First-principles data

Task: estimate the PW6B95-D3(BJ)//ωB97X-D3(BJ) result for the gas-phase reaction MoOF4 + SiF(OH)(OSiH3)2 → Mo(OSiF(OSiH3)2)(OH)F4 (second reactant: a molecular model of a silanol beside a fluoride; surface modeled: silica) (remark: not checked against measurements).
Answer: reaction enthalpy ΔH$_{r}$ (298 K) 11.4 kJ mol⁻¹

Task: estimate the r2SCAN ΔSCF on r2SCAN+rVV10 geometries result for a Hf atom (in Cl3Hf; bonded to 3 Cl, and to Si of the surface) of the adsorbed product of the step Si-H* + HfCl4 → Si-HfCl3* + HCl on 2×1-reconstructed Si(100) slab with both atoms of every dimer singly H-terminated (surface concentration Γ = 0.85 nm⁻²) (remark: its lab check passed, but had no case like this; its calibration, in a metal, may not carry over; the product may have lower forms; less sure, as electrons probably drifted into a level that the hole pulls down; less sure for a transition metal in a compound).
Answer: BE(Hf 4f7/2) relative to E$_{vac}$ of the surface prior to adsorption (single-line experimental calibration) 21.62 eV

Task: estimate the rev-vdW-DF2 result for the reaction AlH3(N(CH3)3)* → AlH2(N(CH3)3)* + H* on Al-terminated θ-CuAl2(001) precovered with 2.2 dmap per nm² (1.83 nm² cell, dmap: 1-dimethylamino-2-propoxide) (remark: this method missed its lab check on clean surfaces' barriers; the surface itself rearranges; the saddle has no imaginary mode on a rigid slab).
Answer: E$_{a}$ from the adsorbed reactant 0.58 eV

Q: What does LAK on r2SCAN geometries give for an O atom (bonded to 1 Ga and 3 Zn at 1.92 to 2.08 Å) in amorphous oxide of Ga and Zn in the atomic ratio 1:5 (no defects, quench #1) (remark: such values missed their lab check; a learned potential made the glass)?
A: The ¹⁷O quadrupolar coupling constant C_Q is 1.94 MHz.

Q: What does PBE0-D3(BJ)//ωB97X-D3(BJ) give for gaseous pyrazine (remark: this method's mean absolute error is over its lab check's limit; more diffuse functions might bind the anion more; the ion is at best metastable)?
A: The adiabatic EA is 0.05 eV.

Task: estimate the DD-PBE0 on HSE06 geometries result for La on Hf's site in HfZrO4 (Pc) (polar orthorhombic phase, Hf and Zr in alternate (001) planes, charge +2, spin 3/2, about C1 symmetry, nucleus: O with 2 Zr at 2.09 to 2.34 Å, 1 Hf at 2.20 Å and 1 O at 2.25 Å, 2.78 Å from the atom with the most spin) (remark: a lower, rearranged state exists; the defect's images may have set the spin's place).
Answer: a$_{iso}$(¹⁷O) -16.4 MHz, anisotropic ¹⁷O hyperfine coupling constant b (A∥ = a + 2b) -27.0 MHz, nuclear quadrupole coupling constant of ¹⁷O -8.40 MHz and Voronoi spin population of the atom 0.510 electrons

Task: estimate the ωB97X-D3(BJ) result for gaseous Au(N2) (name: (dinitrogen)gold).
Answer: r(Au-N) (center to ligand) 3.332 Å

Task: estimate the GGA-PBEsol result for the surface step with line direction [011] on the (100) plane of Rh (Fm$\bar{3}$m) (non-reconstructed (3 $\bar{1}$ 1) vicinal slab, 1 ML step height, 4.0 Å terrace width) (remark: the same calculation in r2SCAN+rVV10 missed its lab check).
Answer: energy to form one repeat length of step edge 251 meV and step energy per unit length 93.9 meV/Å

Task: estimate the LAK + Landauer transport result for S substituting for Ru at the Σ9 (221)[1-10] symmetric tilt grain boundary in CsCl-type RuAl (3.75 solute atoms per nm²) (remark: the same calculation in r2SCAN missed its lab check on pure metals' clean boundaries; the solute changed the boundary's structure; may not be converged).
Answer: segregation-induced change in GB specific resistance 0.97 fΩ m², area-normalized resistance 1.87 fΩ m², average reflection probability R 72.0 % and Landauer conductance divided by cross-sectional area 0.3851 ×10¹⁵ S/m²

Task: estimate the r2SCAN+rVV10//rev-vdW-DF2 result for SiI2 adsorbed on Si-terminated TiSi(210) (axes b < c < a) (remark: the same calculation in rev-vdW-DF2 missed its lab check; a bond is so stretched that an adsorbate may be little more than its pieces).
Answer: adsorption energy (negative values indicate binding) -3.13 eV and formation energy (gas-phase references: HI, SiH$_{4}$, H$_{2}$) -2.95 eV

Q: What does PBEsol + Landauer transport give for the Al-terminated θ-CuAl2(110) / 7 atomic planes of N-terminated rock-salt TaN(111) / Al-terminated θ-CuAl2(110) junction (stack listed bottom to top, 3:7:3 surface unit cells, maximum strain 2.1%, twist between close-packed rows of successive crystals 17° then 17°) (remark: the same calculation in r2SCAN missed its lab check on sharp joins of pure metals; an idealized interface; may not be converged)?
A: The area-normalized resistance is 7.74 fΩ m², the average reflection probability R is 87.6 % and the Landauer conductance divided by cross-sectional area is 0.1133 ×10¹⁵ S/m².

Task: estimate the ωB97M-V//ωB97X-D3(BJ) result for dissociative ionization of gas-phase ScCl$_{3}$ by electron impact to give ScCl$_{2}$⁺ + Cl + 2e⁻ (remark: not checked against measurements).
Answer: thermochemical threshold at 0 K 12.27 eV

Task: estimate the CCSD(T)//ωB97X-D3(BJ) result for the Cl⁻ + B(GeH$_{3}$)Cl⁺ ion-pair channel of gas-phase B(GeH$_{3}$)Cl$_{2}$ under electron impact (remark: not checked against measurements).
Answer: thermochemical threshold at 0 K 8.32 eV

Task: estimate the ωB97M-V//ωB97X-D3(BJ) result for the gas-phase ion-pair formation e⁻ + Rh(hfac)(CO) → Rh(hfac)⁻ + CO⁺ + e⁻ (hfac: hexafluoroacetylacetonato) (remark: not checked against measurements; spin-contaminated).
Answer: thermochemical threshold at 0 K 14.55 eV

Task: estimate the transition-state theory on rev-vdW-DF2//r2SCAN+rVV10 result for the reaction O-H* + Ru(EtCp)2 → O-Ru(EtCp)* + EtCpH (Ru(EtCp)2 = bis(ethylcyclopentadienyl)ruthenium) at a full inhibitor layer of butanethiol (bound by BuSH + OH* → C4H9S* + H2O; 3.3 per nm²), less one molecule per cell, on amorphous HfO2 with 6.7 OH per nm² (1.19 nm² cell, gas at 10 Pa) (remark: not checked against measurements; a lower path may exist; one patch of a glass that a learned potential made; the product can fall back, so it assumes a further step that takes 1 s; with estimated vibrations).
Answer: lg(r$_{net}$ / s⁻¹) per site, competing pathways excluded, T = 150 °C -19.7, lg(r$_{net}$ / s⁻¹) per site, competing pathways excluded, T = 250 °C -15.4 and lg(r$_{net}$ / s⁻¹) per site, competing pathways excluded, T = 350 °C -12.7

Q: What does harmonic transition-state theory on RPBE//rev-vdW-DF2 give for the reaction Ru(EtCp)2* + O* → Ru(cyclo[C(CHCH3)CHCHCHCH])(EtCp)* + OH* on Ru(10-11) (remark: a lower path, on which other bonds change too, may exist; the barrier may be too low, as DFT didn't follow the whole path)?
A: The base-10 logarithm of the per-site forward rate constant in s⁻¹ at 200 °C and unit coverages is -4.2, the base-10 logarithm of the per-site forward rate constant in s⁻¹ at 300 °C and unit coverages is -1.2, the base-10 logarithm of the per-site forward rate constant in s⁻¹ at 400 °C and unit coverages is 1.0 and the log₁₀(k_−1/s⁻¹), reverse step, per site with θ = 1 for each reacting adsorbate, T = 300 °C is -9.6.